{"compound": "gas-phase ligand exchange between Mo(N(CH3)2)4 and Si2H6 yielding Mo(N(CH3)2)3(SiH3) and SiH3N(CH3)2", "method": "ωB97M-V//ωB97X-D3(BJ)", "remark": "not checked against measurements", "activation enthalpy at 298 K (from separated reactants, singlet path) [kJ/mol]": 62.6}
{"compound": "clean monoclinic ZrO2(-111) slab", "system": "surface O atom (bonded to 3 Zr, and to Si of the adsorbate; 0.7 Å below the adsorbate-free surface's top heavy atom) beside intact adsorbed SiH2(NEt2)2, θ = 0.75 nm⁻²", "method": "r²SCAN on r²SCAN+rVV10 geometries", "Bader charge of O (ground state) [e]": -1.51, "Bader charge of O (with the core hole, counting its charge) [e]": -0.92}